CaSn4 (Imma); r2SCAN meta-GGA; permittivity at 633 nm (ε1): -23; permittivity at 633 nm (ε2): 25
NaCl-type holmium monobismuthide; r²SCAN+rVV10; permittivity at 633 nm (ε1): 9.6; permittivity at 633 nm (ε2): 13
Y3Mg2Rh3Zn (Amm2); r2SCAN meta-GGA; permittivity at 633 nm (ε1): -2.8; permittivity at 633 nm (ε2): 18
Cu4Ag2Au5 (C2/m); r2SCAN meta-GGA; permittivity at 633 nm (ε1): -10; permittivity at 633 nm (ε2): 5.8
La2Pd2Zn (P4/mbm); r2SCAN meta-GGA; permittivity at 633 nm (ε1): -6.8; permittivity at 633 nm (ε2): 14
YbPd2SiP (I4mm); r2SCAN meta-GGA; permittivity at 633 nm (ε1): -1.6; permittivity at 633 nm (ε2): 14
La4PtAg2In (R-3m); r2SCAN meta-GGA; permittivity at 633 nm (ε1): -1.3; permittivity at 633 nm (ε2): 18
Zr3Ir2CuZnAl2 (Amm2); r2SCAN meta-GGA; permittivity at 633 nm (ε1): -0.49; permittivity at 633 nm (ε2): 25
ScRuGa2 (Fm-3m); r2SCAN meta-GGA; permittivity at 633 nm (ε1): 5.4; permittivity at 633 nm (ε2): 17
Y2AlSi2 (Immm); r2SCAN meta-GGA; permittivity at 633 nm (ε1): 5.3; permittivity at 633 nm (ε2): 20
MgRuP (Pnma); r2SCAN meta-GGA; permittivity at 633 nm (ε1): 4.4; permittivity at 633 nm (ε2): 16
Y4PtCu3 (Pmm2); r2SCAN meta-GGA; permittivity at 633 nm (ε1): -8.8; permittivity at 633 nm (ε2): 11
Ir3PtB3 (R-3); r2SCAN meta-GGA; permittivity at 633 nm (ε1): -3.3; permittivity at 633 nm (ε2): 20
ZrAl2Ge2 (Cmcm); r2SCAN meta-GGA; permittivity at 633 nm (ε1): 8.4; permittivity at 633 nm (ε2): 39
AgAu4 (I4/m); r2SCAN meta-GGA; permittivity at 633 nm (ε1): -13; permittivity at 633 nm (ε2): 2.1
Ba2Pd3As (Pmm2); r2SCAN meta-GGA; permittivity at 633 nm (ε1): 4.1; permittivity at 633 nm (ε2): 11